Computed values

Task: estimate the N12 result for Pb substituting for Hf in HfTi4NbN6 in P4mm (1 in 4).
Answer: average DOS within approximately ±0.4 eV of the Fermi level 0.381 states/eV per atom

Q: What does DFT-HSE06 give for MgRuO3 in P6322?
A: The average DOS within approximately ±0.4 eV of the Fermi level is 0.418 states/eV per atom and the ω_max(Γ) of the simulation cell is 693.4 cm⁻¹.

Q: What does DFT-r2SCAN give for Cu3AgIn4Te8 in R3m?
A: The average DOS within approximately ±0.4 eV of the Fermi level is 0.134 states/eV per atom and the mixing enthalpy with respect to R3m CuInTe2 and R3m AgInTe2 is 0.695 meV/atom.

Q: What does r2SCAN+rVV10 give for Zr_Cu^× in ZrCu4Zn in F-43m (cell size N_atoms = 24)?
A: The average DOS within approximately ±0.4 eV of the Fermi level is 0.451 states/eV per atom.

Q: What does r2SCAN+D3(BJ) give for V_Hf^× (next to 2 C and 4 N) in Hf3ZrC2N2 in C2/m (cell size N_atoms = 32)?
A: The average DOS within approximately ±0.4 eV of the Fermi level is 0.161 states/eV per atom.

Task: estimate the DFT-HSE06 result for a neutral Si vacancy in Ge3Si in R-3 (64-atom cell).
Answer: average DOS within approximately ±0.4 eV of the Fermi level 0.111 states/eV per atom

Q: What does HISS give for V_Pd^× in Ba4Pd3 in I-43d (cell size N_atoms = 28)?
A: The average DOS within approximately ±0.4 eV of the Fermi level is 0.501 states/eV per atom.

Q: What does DFT (LDA) give for V_In^× (6-fold site) in MgIn5Se8 in I-4m2 (cell size N_atoms = 28)?
A: The average DOS within approximately ±0.4 eV of the Fermi level is 0.423 states/eV per atom.